First-principles data

## pristine NiAl(110), Cl atom (bonded to Al and 2 Ni of the surface) of reacted WCl6 (split into Cl4W (on Al and Ni) and 2 × Cl (on Al and Ni)), coverage 1.08 per nm²
r2SCAN ΔSCF on r2SCAN+rVV10 geometries results
remark: not checked against measurements; other products may be lower
core-level Cl 2p3/2 binding-energy shift (relative to Cl bonded to W in gaseous WCl6, after adding the adsorbate-free surface's work function): -1.88 eV
initial-state part of the Cl 2p3/2 shift (relative to Cl bonded to W in gaseous WCl6, after adding the adsorbate-free surface's work function): 0.32 eV
final-state (screening) part of the Cl 2p3/2 shift (relative to Cl bonded to W in gaseous WCl6, after adding the adsorbate-free surface's work function): -2.20 eV

## Y adatom on a free-standing 1H-WS₂ monolayer with a nearest-neighbour S divacancy in the top layer
HSE06+rVV10 on r2SCAN+rVV10 geometries results
remark: not checked against measurements
barrier to pass through the sheet from where it lands (from above): 5.96 eV
barrier to pass through the sheet from where it lands (from below): 3.34 eV